## orthorhombic Y4S3O4 [No. 38], at 4.5 GPa
PBEsol results
theoretical min. direct gap: 2.020 eV

## triclinic Pb4H6Cl10Si4 [No. 2]
HSE06+D3 results
ρ: 3.231 g/cm³
mean nearest-neighbor separation: 1.926 angstrom
unit-cell parameter a: 6.984 angstrom
length of lattice vector b: 9.768 angstrom
c-axis lattice parameter: 10.15 angstrom
avg. 1NN shell distance (Pb site): 1.759 angstrom

## CrB-type YCo [No. 63]
r²SCAN results
average DOS within approximately ±0.2 eV of the Fermi level: 0.964 states/eV per atom
average band velocity magnitude at EF: 1.821 10⁵ m/s

## monoclinic Cu2SiS3, +1.8% shear deformation between [100] and [010]
PBEsol results
effective mass of electrons: 0.21 mₑ